Simulation summary

formula & space group & system & method & remark & mean electron effective mass [electron masses] \\
\hline
ordered GaSi$_{0.5}$Ge$_{0.5}$O$_{3}$ & P31m, no. 157 & - & DFT-HSE06 & - & 0.33 \\
Te2SeSO8 & Cm & - & GLLB-SC & - & 0.65 \\
Mo3S4Se2 & Cm & at 4 GPa & r2SCAN+D3(BJ) & doubtful & 0.58 \\
C$_{8}$H$_{9}$NOS & P$\bar{1}$, no. 2 & 1.5 GPa & rVV10 & doubtful & 2.85 \\
cadmium carbodiimide & R$\bar{3}$m, no. 166 & - & vdW-DF-cx & - & 0.68 \\
C$_{4}$H$_{8}$Cl$_{2}$N$_{8}$Zn & P2$_{1}$/c, no. 14 & - & rVV10 & - & 2.68 \\
ScInS$_{2}$ & P6$_{3}$/mmc, no. 194 & (10$\bar{1}$0)-plane biaxial strain: +1% & DFT (LDA) & doubtful & 0.42 \\
C$_{6}$HCl$_{2}$N$_{3}$O$_{6}$ & C2, no. 5 & 1.5 GPa & rVV10 & doubtful & 4.87 \\
ordered Cs$_{2}$CaCl$_{2}$I$_{0.5}$Br$_{1.5}$ & Amm2, no. 38 & under uniaxial strain of -1% in the [010] direction & DFT-r2SCAN & - & 0.38 \\
GaBN$_{2}$ & P3m1, no. 156 & (0001)-plane biaxial strain: +1% & MVS & - & 0.35 \\
KSrGeO3F & P-6m2 & - & DFT (LDA) & - & 0.52 \\
Rb3BiAs6Se12 & P-3 & on the lattice of K3BiAs6Se12 & MS1 & - & 0.39 \\
K$_{3}$AsP$_{2}$ & C2/c, no. 15 & +1.6% [100] uniaxial strain, lateral dimensions fixed & DFT-HSE06 & - & 2.07 \\
Be2SSe & I-42d & -2% biaxial strain in the (100) plane & DFT-PBEsol & doubtful & 0.35 \\
C$_{26}$H$_{10}$F$_{2}$N$_{4}$S$_{2}$ & P$\bar{1}$, no. 2 & - & HLE17 & doubtful & 2.09 \\
AgInSiSe4 & I-4 & - & DFT-HSE06 & - & 0.20 \\
NaCaIrH$_{6}$ & P4/nmm, no. 129 & - & DFT-r2SCAN & - & 0.54 \\
ordered Ga$_{0.6}$Al$_{0.4}$As$_{0.8}$Sb$_{0.2}$ & Cm, no. 8 & using the Ga$_{3}$Al$_{2}$P$_{4}$Sb cell parameters & DFT-PBEsol & - & 0.32 \\
CaPdCl4 & I4/mcm & - & AM05 & - & 0.66 \\
Ag$_{3}$TeS$_{3}$F & R3m, no. 160 & - & sX-LDA & - & 0.44 \\
ordered LiMg$_{0.5}$Hg$_{0.5}$N & R3m, no. 160 & - & DFT-HSE06 & - & 0.10 \\
Sb$_{4}$SeO$_{7}$ & P$\bar{1}$, no. 2 & - & r2SCAN+D3(BJ) & doubtful: the gap is so narrow that the bands may be inverted & 0.85 \\
Tl2CaPbBr6 & Fm-3m & - & DFT-PBEsol & - & 0.51 \\
chalcopyrite copper gallium ditelluride & - & under uniaxial strain of -0.5% in the [110] direction & DFT-r2SCAN & - & 0.07 \\